Calculated properties

Compound	System	Method	Remark	Result
aqueous cleavage of the Si-N bond of SiH-NH at a corner of the cage Si4(NH)6, whose other corners bear H (a cluster model of silicon nitride) by acid hydrolysis with H3O⁺	3 further explicit waters, etchant at 1 mol/L, an alternative to the lowest path found, associative path	r2SCAN-D4/SMD//B3LYP-D4	this method missed its lab check; rough, as a constrained structure stands in for a saddle; a structure keeps a stray imaginary mode; ωB97M-V's Si-N barriers are far below those from measured etch rates	Gibbs free energy barrier at 25 °C (largest rise from the reactants or any preceding minimum) 9.7 kJ mol⁻¹
aqueous cleavage of the Si-N bond of Si(NH2)3-NH2 (a cluster model of silicon nitride) by H2O2 (keeping its O-O bond)	3 further explicit waters, etchant at 1 mol/L, associative path	ωB97M-V/C-PCM//B3LYP-D4	this method missed its lab check; ωB97M-V's Si-N barriers are far below those from measured etch rates	Gibbs free energy barrier at 25 °C (largest rise from the reactants or any preceding minimum) 57.5 kJ mol⁻¹; common logarithm of the transition-state theory (TST) rate per bond per second in 1 molar etchant at 25 °C 2.7
Si nitride Si-N bond cleavage by F⁻ (Si(NH2)2F-NH2 cluster, water as solvent)	3 further explicit waters, etchant at 1 mol/L, associative path	LC-ωPBE-D3(BJ)/SMD//B3LYP-D4	this method missed its lab check; ωB97M-V's Si-N barriers are far below those from measured etch rates	Gibbs free energy barrier at 25 °C (largest rise from the reactants or any preceding minimum) 87.0 kJ mol⁻¹; common logarithm of the transition-state theory (TST) rate per bond per second in 1 molar etchant at 25 °C -2.4
aqueous cleavage of the Si-C bond of Si(OH)3-C≡CH (a cluster model of a low-k film, as made or after a plasma) by water	3 further explicit waters, in pure water, an alternative to the lowest path found, associative path	PBE0-D3(BJ)/SMD//B3LYP-D4	this method missed its lab check	Gibbs free energy barrier at 25 °C (largest rise from the reactants or any preceding minimum) 104.3 kJ mol⁻¹
aqueous cleavage of the Hf-N bond of Hf(NH2)3-NHHf(NH2)3 (a cluster model of a nitrogen-rich nitride of Hf) by water	3 further explicit waters, in pure water, hydrolysis	ωB97M-V/SMD//B3LYP-D4	this method missed its lab check; the metal has fewer neighbors than in many solids, so may react far more easily than its film; the metal may hold too few waters; ωB97M-V's barriers on metals are below measured ones; forms with a further bridge, which can be much lower, were left out	Gibbs free energy barrier at 25 °C (largest rise from the reactants or any preceding minimum) 54.9 kJ mol⁻¹; log10 of the Eyring rate constant per bond (s⁻¹) in pure water at 25 °C 3.2
the aqueous cleavage of the Si-N bond of Si(NH2)3-NH2 (a cluster model of silicon nitride) by water (helped by NH3)	3 further explicit waters, etchant at 1 mol/L, associative path	ωB97M-V/C-PCM//B3LYP-D4	this method missed its lab check; ωB97M-V's Si-N barriers are far below those from measured etch rates	Gibbs free energy barrier at 25 °C (largest rise from the reactants or any preceding minimum) 77.3 kJ mol⁻¹; common logarithm of the transition-state theory (TST) rate per bond per second in 1 molar etchant at 25 °C -0.8
Si–N bond-breaking reaction between HF and Si(NHSiH3)(NH2)2-NH2 (silicon nitride in the cluster approximation) under aqueous conditions	3 further explicit waters, etchant at 1 mol/L, associative path	PBE0-D3(BJ)/SMD//B3LYP-D4	this method missed its lab check; ωB97M-V's Si-N barriers are far below those from measured etch rates	Gibbs free energy barrier at 25 °C (largest rise from the reactants or any preceding minimum) 20.3 kJ mol⁻¹; common logarithm of the transition-state theory (TST) rate per bond per second in 1 molar etchant at 25 °C 9.2
the aqueous cleavage of the Ge-H bond of Ge(SiH3)F2-H (a cluster model of SiGe) by HF2⁻	3 further explicit waters, etchant at 1 mol/L, associative path	r2SCAN-D4/SMD//B3LYP-D4	this method missed its lab check; ωB97M-V's barriers for Ge and SiGe are far above those from measured etch rates	Gibbs free energy barrier at 25 °C (largest rise from the reactants or any preceding minimum) 72.0 kJ mol⁻¹; common logarithm of the transition-state theory (TST) rate per bond per second in 1 molar etchant at 25 °C 0.2
rupture of the Ge–H bond in GeF3-H on reaction with F⁻ in aqueous medium	3 further explicit waters, etchant at 1 mol/L, an alternative to the lowest path found, associative path	LC-ωPBE-D3(BJ)/SMD//B3LYP-D4	this method missed its lab check; rough, as a constrained structure stands in for a saddle; ωB97M-V's barriers for Ge and SiGe are far above those from measured etch rates	Gibbs free energy barrier at 25 °C (largest rise from the reactants or any preceding minimum) 94.0 kJ mol⁻¹
wet-etch step in which aqueous OH⁻ breaks the Ge-Si bond of Ge(OSiH3)3-SiH3 (cluster model for SiGe with native oxide on top)	3 further explicit waters, etchant at 1 mol/L, associative path	LC-ωPBE-D3(BJ)/SMD//B3LYP-D4	this method missed its lab check; ωB97M-V's barriers for Ge and SiGe are far above those from measured etch rates	Gibbs free energy barrier at 25 °C (largest rise from the reactants or any preceding minimum) 110.0 kJ mol⁻¹; common logarithm of the transition-state theory (TST) rate per bond per second in 1 molar etchant at 25 °C -6.5
hydrolytic Si–N scission mediated by aqueous NH3 in a Si(OH)3-NHSiH3 cluster representing silicon nitride	3 further explicit waters, etchant at 1 mol/L, associative path	r2SCAN-D4/SMD//B3LYP-D4	this method missed its lab check; ωB97M-V's Si-N barriers are far below those from measured etch rates	Gibbs free energy barrier at 25 °C (largest rise from the reactants or any preceding minimum) 55.6 kJ mol⁻¹; common logarithm of the transition-state theory (TST) rate per bond per second in 1 molar etchant at 25 °C 3.1
the aqueous cleavage of the Y-O bond of Y(OH)2(H2O)-OSi(OH)3 (a cluster model of a silicate of Y) by HF2⁻	3 further explicit waters, etchant at 1 mol/L, an alternative to the lowest path found, a path on which the metal first binds the new group	r2SCAN-D4/SMD//B3LYP-D4	this method missed its lab check; the metal has fewer neighbors than in many solids, so may react far more easily than its film; the metal may hold too few waters; ωB97M-V's barriers on metals are below measured ones; forms with a further bridge, which can be much lower, were left out	Gibbs free energy barrier at 25 °C (largest rise from the reactants or any preceding minimum) 40.3 kJ mol⁻¹
B–O bond-breaking reaction between the borosilicate glass model cluster [B(OH)F2-OSiH3]⁻ and OH⁻ in aqueous medium	3 further explicit waters, etchant at 1 mol/L, dissociative path	ωB97M-V/C-PCM//B3LYP-D4	this method missed its lab check; continuum solvation is poor at so high a charge	Gibbs free energy barrier at 25 °C (largest rise from the reactants or any preceding minimum) 94.7 kJ mol⁻¹; common logarithm of the transition-state theory (TST) rate per bond per second in 1 molar etchant at 25 °C -3.8
Si–N bond-breaking reaction between NH3 and Si(NH2)3-NHSiH3 (silicon nitride in the cluster approximation) under aqueous conditions	3 further explicit waters, etchant at 1 mol/L, associative path	ωB97M-V/C-PCM//B3LYP-D4	this method missed its lab check; ωB97M-V's Si-N barriers are far below those from measured etch rates	Gibbs free energy barrier at 25 °C (largest rise from the reactants or any preceding minimum) 127.5 kJ mol⁻¹; common logarithm of the transition-state theory (TST) rate per bond per second in 1 molar etchant at 25 °C -9.5
hydrolysis of the Si–C bond of Si(OH)2F-CH3 (a low-k organosilicate cluster model) in aqueous solution	3 further explicit waters, in pure water, direct path with no adduct	LC-ωPBE-D3(BJ)/SMD//B3LYP-D4	this method missed its lab check	Gibbs free energy barrier at 25 °C (largest rise from the reactants or any preceding minimum) 184.3 kJ mol⁻¹; log10 of the Eyring rate constant per bond (s⁻¹) in pure water at 25 °C -19.5
wet-etch step in which HCl in water breaks the Si-O bond of the SiO2 cluster model Si(OH)2F-OSi(OH)3	3 further explicit waters, etchant at 1 mol/L, its parts already together, associative path	ωB97M-V/SMD//B3LYP-D4	this method missed its lab check	Gibbs free energy barrier at 25 °C (largest rise from the reactants or any preceding minimum) 80.3 kJ mol⁻¹; log10 of the reaction rate per bond in 1/s from the Eyring equation at 25 °C with the preassociated etchant complex at 1 M -1.3